Task: estimate the rev-vdW-DF2//r2SCAN+rVV10 result for the reaction O-SiH2(NEt2)* + H2O → O-SiH2(OH)* + HNEt2 (co-reactant's ligand exchange; following O-H* + SiH2(NEt2)2 → O-SiH2(NEt2)* + HNEt2; the grafted Si is bonded to one O of the surface) on amorphous InGaZnO$_{4}$ with a surface OH concentration of 6.9 per nm² (1.16 nm² cell) (remark: not checked against measurements; one patch of a glass that a learned potential made).
Answer: reactant adsorption energy (negative if bound) -0.76 eV, reaction energy from separated reactants to separated products -0.31 eV, reaction energy at the most stable site found, from separated reactants to separated products -0.42 eV, reaction energy from separated reactants to adsorbed products, before desorption -1.00 eV and E$_{des}$ of the gaseous product 0.68 eV

Task: estimate the rev-vdW-DF2//r2SCAN+rVV10 result for the etch step (*O)2SiF2 + H2O(g) → (*O)SiF2(OH) + *OH (H2O breaking the Si-O back bond; once the site has reacted with 1 HF) on amorphous SiO$_{2}$ surface with 1.4 free OH/nm² (at the Si that starts bonded to F at 1.58, F at 1.58, O at 1.59 and O at 1.60 Å, whose 1.60 Å bond breaks, 1.45 nm² cell) (remark: not checked against measurements; one patch of a glass that a learned potential made; one site of one small amorphous model; the surface is metastable, as it has a lower form).
Answer: E$_{ads}$ of the reactant (negative if bound) -0.35 eV, ΔE$_{rxn}$ from isolated reactants to product -0.05 eV and product energy relative to the separated reactants at the best site found -0.54 eV